DFT results

gas-phase reaction Si(CH3)3(OC(CF3)(CHC(CF3)(O))) → Hhfac + Si(CH2)(CH3)2, Hhfac: hexafluoroacetylacetone (enol) | rev-vdW-DF2//PBE0-D3(BJ) (remark: not checked against measurements) | molar reaction enthalpy at 298 K 267.4 kJ mol⁻¹
aqueous half-reaction [Ru(C3H4N2)(H2O)5]³⁺ + e⁻ ⇌ [Ru(C3H4N2)(H2O)5]²⁺, ligand, in any protonation state: pyrazole | PBE0-D3(BJ)/SMD//B3LYP-D4 with 12 explicit outer waters (remark: the method's mean absolute error on like measurements is 0.19 V) | standard potential E° vs. SHE 0.24 V
the intrinsic stacking fault on (111) in a random fcc Ir0.75Pt0.25 alloy, without segregation | r²SCAN (remark: this method missed its lab check) | fault energy per unit area 401 mJ/m²
Ta [Im3̄m], substitutional Si solute on the Ta site at a coherent (112) twin boundary, after sliding sideways from the ideal structure | RPBE on r2SCAN geometries (remark: not checked against measurements) | E_seg at the site nearest the fault plane, negative for binding -0.174 eV
H-passivated Si(100)-2×1 surface made up of H–Si–Si–H dimers, band of the Si-H stretch of SiH bonded to three Si (3 modes per cell) at the reacting site after the step Si-H* + SiCl4 → Si-SiCl3* + HCl, 1.2 nm² cell | rev-vdW-DF2 (remark: not checked against measurements; the product may have lower forms) | out-of-plane IR intensity per cell 25 km/mol
porous OSG (SiCOH) with CH3/Si = 2/3 (Si₂₇C₁₈O₄₅H₅₄ cell), reaction Si-CH3 + NH3 → Si-NH2 + CH4 of one molecule with one Si-CH3 bond, at one 1.84 Å bond picked for a low transition state and for a low product, with the attacked Si bonded to 3 O and 1 C, and the leaving C to 3 H and 1 Si at angles of 111°, 111° and 111° to the bond | r2SCAN on r2SCAN+rVV10 geometries (remark: the same calculation in r2SCAN+rVV10 missed its lab check on reaction energies; the glass is a bond-switching model) | ΔEr (free gas + empty glass → reacted glass + free gaseous byproduct, < 0 if favorable) -0.81 eV
sapphire (Al₂O₃), interstitial C, net spin 1 μB at charge +1 and 0 μB at charge 0, in a metastable form at charge 0 | r²SCAN (remark: one charge is never the lowest (negative U); one vibration describes it poorly; such barriers missed their lab check, and real ones can be far lower) | classical electron-capture energy barrier from the crossing of the configuration-coordinate curves, initial charge +1 0.19 eV | Eb (Marcus), electron capture, q = +1 0.13 eV | classical barrier for hole capture at charge state 0 (configuration-coordinate diagram) 1.15 eV | activation barrier for capture of a hole at charge 0, Marcus model 0.10 eV
4H-SiC, interstitial H, 4H polytype, charge 0, spin 1/2, about C3v symmetry, nucleus: C with 4 Si at 1.88 to 1.89 Å, 2.31 Å from the atom with the most spin, mean of 3 alike | DD-PBE0 on HSE06 geometries (remark: this charge is never the stable one) | isotropic HFCC for ¹³C 16.8 MHz | anisotropic ¹³C HFC A_aniso (A∥ = A_iso + 2A_aniso) 4.11 MHz | ∫(ρ↑ − ρ↓) dV over the atom's Voronoi cell 0.037 electrons
vacancy of S beside a vacancy of S across the layer in free-standing monolayer GeS (puckered) | dielectric-dependent range-separated hybrid r2SCAN | q at EF = E_VBM + Eg/2 0.00 e | maximum stable charge state 1 e | lowest stable charge state -2 e
amorphous HfO2 with 6.7 OH per nm², after replacing 6.7 OH per nm² by Br, 1.20 nm² cell | HSE06//r2SCAN+rVV10 (remark: a rebuilt layer, which a real surface needn't reach; one patch of a glass that a learned potential made) | ΔE_vac vs. the unmodified surface (referenced to the potential deep in the slab) 2.10 eV
an O vacancy near the interface of amorphous HfO2 on amorphous In2O3, 0.7 Å into the amorphous HfO2 from interface 2, total charge 0, reaction: the O vacancy + H2 → 2 H on its cations | HSE06 (remark: one path at one site in one model; the H2 is bound to the site; may include a change elsewhere in the stack; not checked against measurements) | apparent reaction barrier measured from the isolated neutral site and gaseous H₂ 0.85 eV | energy of the final state with respect to the neutral site plus free H₂ -0.21 eV
the gas-phase dissociative electron attachment e⁻ + FeBr(CO)3 → Fe(CO)3 + Br⁻ | r2SCAN-D4//ωB97X-D3(BJ) (remark: not checked against measurements; a ground state's spin is unsure) | Eth (thermochemical, 0 K) -0.34 eV
3R-MoS2 [R3m], Cl on S's site, on the 3a site with 3 Mo neighbours at a mean 2.40 Å | r2SCAN+rVV10 with HSE06 band edges (remark: this method missed its lab check on levels) | zero-phonon transition energy for hole capture by the q = 0 defect 0.96 eV
gaseous WF5(NHtBu), name: (tert-butylamido)pentafluorotungsten | binary-encounter-Bethe (BEB) theory on Hartree-Fock orbitals with an ωB97M-V threshold (remark: not checked against measurements; Hartree-Fock's electronic state may differ from DFT's) | Maxwellian electron-impact ionization rate coefficient at Te = 2 eV 1.2e-16 m³/s | Maxwellian electron-impact ionization rate coefficient at Te = 3 eV 1.4e-15 m³/s | Maxwellian electron-impact ionization rate coefficient at Te = 5 eV 1.2e-14 m³/s | Maxwellian electron-impact ionization rate coefficient at Te = 10 eV 8.9e-14 m³/s
amorphous InGaZnO4, Zn atom (with a share of the trapped electrons; neighbours O at 1.98, 1.99 and 2.17 Å; nearest metal In at 2.57 Å; 1.68 Å from the defect) at an O vacancy (charge 0; the missing O was bonded to 3 In and 1 Zn; nearest metals In at 1.7 Å, Zn at 1.7 Å, In at 2.3 Å, In at 2.6 Å and Ga at 3.6 Å) | r2SCAN ΔSCF (remark: not checked against measurements; a learned potential made the glass) | Zn 2p core-level shift (CLS) from the mean Zn binding energy in the pristine film 0.51 eV
atomic oxygen adsorbate on unpassivated ZrN(100), coverage 0.73 per nm² | rev-vdW-DF2 (remark: the same calculation in r2SCAN+rVV10 missed its lab check; a bond of the surface opens) | adsorption energy, defined as E(adsorbate/surface) − E(surface) − E(free adsorbate) -6.47 eV | adsorption energy relative to ½ O₂ -3.39 eV
Si₂N₂O [Cmc2₁], Fe-on-Si substitution, charge -1, spin 5/2, about C1 symmetry, nucleus: N with 2 Si at 1.67 to 1.68 Å and 1 Fe at 1.90 Å, 1.9 Å from the atom with the most spin | HSE06 | ¹⁴N isotropic hyperfine coupling constant 5.17 MHz | b(¹⁴N) in A∥ = a + 2b 0.81 MHz | e²Qq/h (¹⁴N) -1.32 MHz | EFG asymmetry parameter η 0.72 | ∫(ρ↑ − ρ↓) dV over the atom's Voronoi cell 0.156 electrons | l = 0 projected spin population in the atom's PAW sphere 0.010 electrons
clean (111) facet of Cu, reaction Hf(NMe2)4 → C8H23HfN4* + H* (by C-H scission; Hf(NMe2)4 = tetrakis(dimethylamido)hafnium) at a full inhibitor layer of pivalic acid (bound by tBuCOOH → C5H9O2* + ½ H2; 3.4 per nm²), 1.48 nm² cell | r2SCAN+rVV10 (remark: not checked against measurements; the inhibitors move aside, over an unknown barrier) | transition-state energy referenced to the reactants at infinite separation 0.92 eV | reaction barrier from the adsorbed state 1.54 eV
NaCl-type Ga₀.₇₅Sc₀.₂₅N with Gd substituting 8.33% of the cations, stress-free, one quasi-random Ga32Sc12Gd4N48 cell | r2SCAN+rVV10 | effective coordination number (ECN) of N 5.4 | mean interatomic distance from N to its bonded neighbors 2.150 Å
SiGe (F-43m) with P on 1.56% of the Si sites (3.7×10²⁰ cm⁻³), ordered alloy, periodic array of neutral dopants, at the undoped r2SCAN lattice, no spin-orbit coupling | r²SCAN (remark: the same calculation in HSE06 missed its lab check) | electron optical mass (pristine host, rigid-band model, same carrier concentration) 0.333 m0 | unscreened plasma energy Ep for an equal density of conduction electrons in the frozen band structure of the undoped crystal 1.23 eV
Si–O bond cleavage by aqueous HF₂⁻ in the low-k organosilicate cluster model Si(CH₃)(OH)₂-OH, 3 further explicit waters, etchant at 1 mol/L, an alternative to the lowest path found, associative path | ωB97M-V/SMD//B3LYP-D4 (remark: this method missed its lab check) | Gibbs free energy of activation ΔG‡ at 25 °C for the greatest climb from the reactants or any previously reached minimum 64.0 kJ mol⁻¹
RuAl(110) (clean surface), surface Al atom (bonded to 6 Ru and 2 Al, and to O of the adsorbate; 0.1 Å above the adsorbate-free surface's top heavy atom) beside intact adsorbed acetylacetone (enol), coverage 1.00 per nm² | r2SCAN ΔSCF on r2SCAN+rVV10 geometries (remark: its lab check passed, but had no case like this; its calibration, in a metal, may not carry over) | Al 2p3/2 BE (vs. EF, one-point calibration to experiment) 72.36 eV
a 2-atom Co cluster on monolayer 1T-HfS2, lowest form found, unreacted with the surface | HSE06+D3(BJ)//r2SCAN+rVV10 (remark: the same calculation in r2SCAN+rVV10 missed its lab check; rests on an intact structure that is metastable against reacting with the surface) | binding energy per atom relative to isolated adatoms (positive = bound) -0.22 eV | energy cost of splitting off one atom as an isolated adatom -0.44 eV | average binding energy per atom of the supported cluster, free-atom reference (positive = bound) 2.37 eV
the gas-phase ion-pair formation e⁻ + Zr(MeCp)Me → Zr(MeCp)⁺ + CH3⁻ + e⁻ | B2GP-PLYP-D3(BJ)//ωB97X-D3(BJ) (remark: not checked against measurements) | Eth (thermochemical, 0 K) 8.45 eV